Simulation summary

DFT-PBE predicts that trigonal MgHgZn2S4 (space group P3m1, no. 156) (biaxially strained by +2.4% in the (0001) plane) has an energy relative to the unstrained structure of 7.870 meV/atom and a mean in-plane stress (negative in compression) of 2.373 GPa.
DFT-PBE predicts that trigonal YbMg2Bi2 (space group P-3m1, no. 164) (biaxially strained by +2.4% in the (0001) plane) (remark: doubtful) has an energy relative to the unstrained structure of 8.314 meV/atom.
WC predicts that spinel CdIn2O4 (space group Fd-3m) (+1.5% uniaxial strain along [110], other dimensions held) has an energy relative to the unstrained structure of 2.027 meV/atom and a σ_uniaxial (tensile > 0) of 3.069 GPa.
PET-MAD-S 1.6 (machine-learned potential) gives ScGaAl2N4 (space group Pm) (-1.6% biaxial strain in the (001) plane) an energy relative to the unstrained structure of 6.038 meV/atom and a mean in-plane stress (negative in compression) of -5.252 GPa.
non-SCC DFTB (tight binding) predicts that monoclinic C2Si3 (space group Cm, no. 8) (-3.6% [100] uniaxial strain) has an energy relative to the unstrained structure of 7.812 meV/atom and a σ_uniaxial (tensile > 0) of -5.591 GPa.
EAM (force field) predicts that orthorhombic TiW (space group Cmmm, no. 65) (-1.5% [010] uniaxial strain) has an energy relative to the unstrained structure of 2.937 meV/atom and a σ_uniaxial (tensile > 0) of -3.732 GPa.
PET-OMAD-S (machine-learned potential) predicts that orthorhombic Ga5P2Bi3 (space group Imm2, no. 44) (biaxially strained by -1.5% in the (100) plane) has an energy relative to the unstrained structure of 3.485 meV/atom and a mean in-plane stress (negative in compression) of -1.429 GPa.
DFT-PBE gives phenacite-type trigermanium tetranitride (biaxially strained by +2% in the (0001) plane) an energy relative to the unstrained structure of 12.02 meV/atom and a mean in-plane stress (negative in compression) of 7.371 GPa.
Stillinger-Weber (force field) gives trigonal CdHgTe2 (space group P3m1, no. 156) (+1.2% [1-100] uniaxial strain) an energy relative to the unstrained structure of 0.721 meV/atom and a σ_uniaxial (tensile > 0) of 0.559 GPa.
DFT-PBE gives cubic SrTiO3 (space group Pm-3m) (+0.8% biaxial strain in the (001) plane) an energy relative to the unstrained structure of 1.505 meV/atom and a mean in-plane stress (negative in compression) of 2.677 GPa.
DFT-PBE predicts that LaYAl2O6 (space group P4/mmm) (+3% biaxial strain in the (001) plane) has an energy relative to the unstrained structure of 21.08 meV/atom and a mean in-plane stress (negative in compression) of 10.11 GPa.
PET-OMat-S (machine-learned potential) predicts that rhombohedral Hf3Zr2O10 (space group R-3m, no. 166) (biaxially strained by +4.5% in the (10-10) plane) has an energy relative to the unstrained structure of 42.41 meV/atom and a mean in-plane stress (negative in compression) of 12.91 GPa.
PET-OMat-S (machine-learned potential) gives trigonal WMoAl10 (space group P312, no. 149) (+1.5% [1-100] uniaxial strain, lateral dimensions fixed) an energy relative to the unstrained structure of 2.605 meV/atom and a σ_uniaxial (tensile > 0) of 3.630 GPa.
MACE-MPA-0 (machine-learned potential) predicts that cubic PtLiSi (space group F-43m, no. 216) (biaxially strained by +1% in the (001) plane) has an energy relative to the unstrained structure of 0.773 meV/atom and a mean in-plane stress (negative in compression) of 0.810 GPa.
PET-MAD-S 1.6 (machine-learned potential) predicts that monoclinic Pb2Sn4Se3Te3 (space group P2/m, no. 10) (biaxially strained by -3.6% in the (001) plane) has an energy relative to the unstrained structure of 13.80 meV/atom and a mean in-plane stress (negative in compression) of -2.009 GPa.
PET-OMat-S (machine-learned potential) predicts that Sc3InAl2N6 (space group C2) (-3% uniaxial strain along [001], other dimensions held) has an energy relative to the unstrained structure of 12.61 meV/atom and a σ_uniaxial (tensile > 0) of -12.94 GPa.
MACE-MPA-0 (machine-learned potential) predicts that rhombohedral Ta5Al2C3 (space group R-3m, no. 166) (biaxially strained by -1% in the (0001) plane) has an energy relative to the unstrained structure of 4.020 meV/atom and a mean in-plane stress (negative in compression) of -4.802 GPa.
PET-OMAD-S (machine-learned potential) gives CaCdZn (space group Ima2) (+3% biaxial strain in the (001) plane) an energy relative to the unstrained structure of 8.310 meV/atom and a mean in-plane stress (negative in compression) of 2.193 GPa.
MACE-MPA-0 (machine-learned potential) predicts that rhombohedral MgHgSe2 (space group R3m, no. 160) ((0001) in-plane biaxial strain of +1.6%, no out-of-plane cell relaxation) has an energy relative to the unstrained structure of 4.488 meV/atom and a mean in-plane stress (negative in compression) of 1.494 GPa.
GFN1-xTB (tight binding) gives trigonal SiGe (space group P3m1, no. 156) (biaxially strained by +1.5% in the (0001) plane) an energy relative to the unstrained structure of 4.825 meV/atom and a mean in-plane stress (negative in compression) of 2.187 GPa.
DFT-PBEsol gives orthorhombic Ti4Si3Ge (space group Pmmm, no. 47) (biaxially strained by +2% in the (010) plane) (remark: doubtful) an energy relative to the unstrained structure of 7.085 meV/atom.
DFT-PBEsol predicts that monoclinic Ta3VO10 (space group Pm, no. 6) (biaxially strained by +0.8% in the (001) plane) (remark: doubtful: the cells may differ in a second way, such as a distortion that only some of them made, so their differences needn't come from the stated change) has an energy relative to the unstrained structure of 1.882 meV/atom and a mean in-plane stress (negative in compression) of 2.809 GPa.
Tersoff (force field) gives monoclinic GeSi2 (space group Cm, no. 8) (+1% [010] uniaxial strain) an energy relative to the unstrained structure of 0.913 meV/atom and a σ_uniaxial (tensile > 0) of 1.423 GPa.
MACE-MPA-0 (machine-learned potential) gives cubic Zr4Co7Ge6 (space group Im-3m, no. 229) (+1% [001] uniaxial strain) an energy relative to the unstrained structure of 0.942 meV/atom and a σ_uniaxial (tensile > 0) of 2.072 GPa.
DFT-r2SCAN gives a sheet of AgBiPCl (both in-plane lattice constants changed by +1%) an energy relative to the unstrained structure of 0.839 meV/atom and an average in-plane stress σ2D (+ tensile, − compressive) of 0.527 N/m.
DFT-PBEsol predicts that Y2Sc2InN5 (space group I4/mmm) (-2.4% biaxial strain in the (001) plane, other dimensions held) has an energy relative to the unstrained structure of 22.22 meV/atom and a mean in-plane stress (negative in compression) of -12.16 GPa.
PET-MAD-S 1.6 (machine-learned potential) predicts that a sheet of TaNbS2Se2 (both in-plane lattice constants changed by -0.8%) has an energy relative to the unstrained structure of 0.963 meV/atom and an average in-plane stress σ2D (+ tensile, − compressive) of -0.567 N/m.
DFT-PBEsol gives rhombohedral Li2CdZnP2 (space group R3m, no. 160) ((0001) in-plane biaxial strain of +2%, no out-of-plane cell relaxation) an energy relative to the unstrained structure of 5.974 meV/atom and a mean in-plane stress (negative in compression) of 2.849 GPa.
DFT-PBEsol predicts that rhombohedral GaInPSb (space group R3m, no. 160) (-1.6% [0001] uniaxial strain) has an energy relative to the unstrained structure of 2.282 meV/atom and a σ_uniaxial (tensile > 0) of -1.670 GPa.
MACE-MPA-0 (machine-learned potential) predicts that Sr2HfTiO6 (space group Amm2) (-3% biaxial strain in the (100) plane) has an energy relative to the unstrained structure of 22.03 meV/atom and a mean in-plane stress (negative in compression) of -9.598 GPa.
GFN1-xTB (tight binding) predicts that 4H-carborundum (space group P63mc, no. 186) (-3% [0001] uniaxial strain, lateral dimensions fixed) has an energy relative to the unstrained structure of 15.02 meV/atom and a σ_uniaxial (tensile > 0) of -14.52 GPa.
PET-OMAD-S (machine-learned potential) predicts that Te (space group Pm-3m) (-1.2% biaxial strain in the (001) plane) has an energy relative to the unstrained structure of 2.395 meV/atom and a mean in-plane stress (negative in compression) of -1.066 GPa.